Simulation summary

When the (2-21) surface of triclinic CuNi9O10 (copper nickel oxide) (space group P-1, triclinic) (top layer CuNi9O10, then CuNi9O10) is calculated with r2SCAN+U, the lowest empty surface level below the bottom of the conduction band is 0.15 eV and the tensile surface stress τ averaged over in-plane directions is 4.4 N/m.
We ran r2SCAN meta-GGA on the (010) surface of orthorhombic FLa3N4Si (space group Pnma, orthorhombic) (top layer La, then N) and found that its lowest empty surface level below the bottom of the conduction band is 0.71 eV and its tensile surface stress τ averaged over in-plane directions is 2.2 N/m.
We ran r2SCAN meta-GGA on the (001) surface of orthorhombic AsBePSi (space group I212121, orthorhombic) (top layer a half layer of As, then BeSi) and found that its lowest empty surface level below the bottom of the conduction band is 0.46 eV and its tensile surface stress τ averaged over in-plane directions is 1.5 N/m.
We ran r2SCAN meta-GGA on the (010) surface of monoclinic Bi2O7Te2 (space group C2/m, monoclinic) (top layer Bi, then 2 O) and found that its lowest empty surface level below the bottom of the conduction band is 0.18 eV and its tensile surface stress τ averaged over in-plane directions is 0.0 N/m.
We ran r2SCAN meta-GGA on the (101) surface of monoclinic Ca3Al2N4 (calcium aluminum nitride) (space group C2/c, monoclinic) (top layer Al, then N) and found that its lowest empty surface level below the bottom of the conduction band is 1.01 eV and its tensile surface stress τ averaged over in-plane directions is 1.0 N/m.
When the (12-1) surface of monoclinic BMn2O4 (space group P21/c, monoclinic) (top layer O, then O, O and 2 O) is calculated with r2SCAN+U, the lowest empty surface level below the bottom of the conduction band is 0.23 eV and the tensile surface stress τ averaged over in-plane directions is 2.4 N/m.
When the (100) surface of orthorhombic potassium vanadium trioxide (space group Pbcm, orthorhombic) (top layer K, then O) is calculated with r2SCAN meta-GGA, the lowest empty surface level below the bottom of the conduction band is 0.30 eV and the tensile surface stress τ averaged over in-plane directions is -1.0 N/m.
When the (001) surface of monoclinic Bi2Ca2O2S3 (space group C2/m, monoclinic) (top layer a half layer of S, then Bi) is calculated with r2SCAN meta-GGA, the lowest empty surface level below the bottom of the conduction band is 0.11 eV and the tensile surface stress τ averaged over in-plane directions is 1.2 N/m.
We ran r2SCAN+rVV10 on the (31-1) surface of C6H8MnO4 (space group C2/c) (ending in H (out of HCO) over O (out of H2O), H, H (out of HC), C (out of HC), 2 H (out of H2O), C, H, CO (out of HCO) and MnHC2) and found that its lowest empty surface level below the bottom of the conduction band is 0.12 eV and its tensile surface stress τ averaged over in-plane directions is 0.7 N/m.
We ran r2SCAN+rVV10 on the (120) surface of orthorhombic Ba(OH)2·H2O (space group Pmc21, orthorhombic) (top layer H, then a half layer of O2H2, a half layer of O2H2, O, Ba, H and H) and found that its lowest empty surface level below the bottom of the conduction band is 0.25 eV and its tensile surface stress τ averaged over in-plane directions is 0.6 N/m.
When the (110) surface of tetragonal Cs2YbCl4 (cesium ytterbium chloride) (space group I4/mmm, tetragonal) (top layer a half layer of Cl, then Cs2YbCl2) is calculated with r2SCAN+rVV10, the lowest empty surface level below the bottom of the conduction band is 0.82 eV and the tensile surface stress τ averaged over in-plane directions is 0.0 N/m.
When the (112) surface of BaMnAsF (space group P4/nmm) (ending in BaAs over Mn2F2) is calculated with r2SCAN meta-GGA, the lowest empty surface level below the bottom of the conduction band is 0.15 eV and the tensile surface stress τ averaged over in-plane directions is 0.0 N/m.
We ran r2SCAN meta-GGA on the (100) surface of cubic calcium nitride fluoride (space group Fd-3m, cubic) (top layer Ca, then NF) and found that its lowest empty surface level below the bottom of the conduction band is 0.57 eV and its tensile surface stress τ averaged over in-plane directions is 1.1 N/m.
We ran r2SCAN meta-GGA on the (001) surface of triclinic AgTiF6 (silver titanium fluoride) (space group P-1, triclinic) (top layer a half layer of Ag, then 2 F) and found that its lowest empty surface level below the bottom of the conduction band is 0.14 eV and its tensile surface stress τ averaged over in-plane directions is -0.9 N/m.
When the (101) surface of CuTaS3 (space group Pnma) (ending in Cu over S) is calculated with r2SCAN meta-GGA, the lowest empty surface level below the bottom of the conduction band is 0.34 eV and the tensile surface stress τ averaged over in-plane directions is 0.0 N/m.
When the (100) surface of tetragonal Bi2OS2 (space group P4/nmm, tetragonal) (top layer Bi2OS2, then Bi2OS2) is calculated with r2SCAN+rVV10, the lowest empty surface level below the bottom of the conduction band is 0.33 eV and the tensile surface stress τ averaged over in-plane directions is 0.4 N/m.
We ran r2SCAN+U on the (001) surface of triclinic BaO14P4V2 (space group P-1, triclinic) (top layer O, then PO) and found that its lowest empty surface level below the bottom of the conduction band is 0.20 eV and its tensile surface stress τ averaged over in-plane directions is 1.0 N/m.
When the (001) surface of orthorhombic dicalcium germanide (top layer Ca, then Ge) is calculated with r2SCAN meta-GGA, the lowest empty surface level below the bottom of the conduction band is 0.28 eV and the tensile surface stress τ averaged over in-plane directions is -0.2 N/m.
We ran r2SCAN meta-GGA on the (20-1) surface of Sr8PtSi2O14 (space group C2) (ending in O over SiO) and found that its lowest empty surface level below the bottom of the conduction band is 0.14 eV and its tensile surface stress τ averaged over in-plane directions is 0.8 N/m.
When the (001) surface of BiF3 (space group Pnma) (ending in F (out of 3 F) over 2 F (out of 3 F) and Bi) is calculated with r2SCAN meta-GGA, the lowest empty surface level below the bottom of the conduction band is 0.27 eV and the tensile surface stress τ averaged over in-plane directions is -0.1 N/m.
When the (100) surface of monoclinic antimony chloride oxide (space group P21/c, monoclinic) (top layer Cl, then Sb and Cl) is calculated with r2SCAN meta-GGA, the lowest empty surface level below the bottom of the conduction band is 0.10 eV and the tensile surface stress τ averaged over in-plane directions is 0.1 N/m.
We ran r2SCAN meta-GGA on the (010) surface of orthorhombic Cl3NNd2 (space group Pbcn, orthorhombic) (top layer 0.5 Cl (out of NCl), then Nd, Cl, NCl0.5 (out of NCl) and Cl) (remark: 4f levels left out) and found that its lowest empty surface level below the bottom of the conduction band is 0.26 eV and its tensile surface stress τ averaged over in-plane directions is 0.2 N/m.
When the (121) surface of orthorhombic AsNSr3 (space group Pnma, orthorhombic) (top layer 4 Sr, then Sr) is calculated with r2SCAN+rVV10 (remark: The ionisation energy lies outside the usual range, so it may be wrong), the lowest empty surface level below the bottom of the conduction band is 0.76 eV and the tensile surface stress τ averaged over in-plane directions is 0.8 N/m.
When the (001) surface of monoclinic CuPt2S4 (copper platinum sulfide) (space group P2/m, monoclinic) (top layer a half layer of Pt, then Cu) is calculated with r2SCAN meta-GGA, the lowest empty surface level below the bottom of the conduction band is 0.30 eV and the tensile surface stress τ averaged over in-plane directions is -0.1 N/m.
We ran r2SCAN meta-GGA on the (100) surface of orthorhombic GeN6Sr7 (space group Pbcn, orthorhombic) (top layer Sr, then Sr and N) and found that its lowest empty surface level below the bottom of the conduction band is 1.03 eV and its tensile surface stress τ averaged over in-plane directions is 0.9 N/m.
We ran r2SCAN meta-GGA on the (010) surface of orthorhombic MgGaF5 (magnesium gallium fluoride) (space group C2221, orthorhombic) (top layer 2 F, then Mg) and found that its lowest empty surface level below the bottom of the conduction band is 0.22 eV and its tensile surface stress τ averaged over in-plane directions is -1.3 N/m.
When the (11-20) surface of rhombohedral Cu3NbS3Se (space group R3m, rhombohedral) (top layer a half layer of Cu2S2, then CuNbSeS) is calculated with r2SCAN meta-GGA, the lowest empty surface level below the bottom of the conduction band is 0.21 eV and the tensile surface stress τ averaged over in-plane directions is 0.1 N/m.
We ran r2SCAN+U on the (10-2) surface of Cs2Fe(SO4)2·6H2O (space group P21/c) (ending in half a plane of H over half a plane of H and H) and found that its lowest empty surface level below the bottom of the conduction band is 0.27 eV and its tensile surface stress τ averaged over in-plane directions is 0.4 N/m.
When the (100) surface of orthorhombic LaIrO3 (lanthanum iridium oxide) (space group Pnma, orthorhombic) (top layer 2 O, then La) is calculated with r2SCAN meta-GGA, the lowest empty surface level below the bottom of the conduction band is 0.69 eV and the tensile surface stress τ averaged over in-plane directions is 1.9 N/m.
We ran r2SCAN meta-GGA on the (100) surface of orthorhombic Sr2Ga2S5 (strontium gallium sulfide) (space group Pbca, orthorhombic) (top layer a half layer of Sr2S2, then Ga, S, S, Ga, S, Sr2S2, S, Ga, S, S, Ga, Sr2S2 and Ga) and found that its lowest empty surface level below the bottom of the conduction band is 0.40 eV and its tensile surface stress τ averaged over in-plane directions is 0.2 N/m.
We ran r2SCAN meta-GGA on the (100) surface of tetragonal BaFGaO4Sr2 (space group I4/mcm, tetragonal) (top layer Sr, then 2 O) and found that its lowest empty surface level below the bottom of the conduction band is 1.09 eV and its tensile surface stress τ averaged over in-plane directions is 0.4 N/m.
When the (11-20) surface of rhombohedral O12TeY6 (space group R-3, rhombohedral) (top layer Y, then O) is calculated with r2SCAN meta-GGA, the lowest empty surface level below the bottom of the conduction band is 0.34 eV and the tensile surface stress τ averaged over in-plane directions is 0.9 N/m.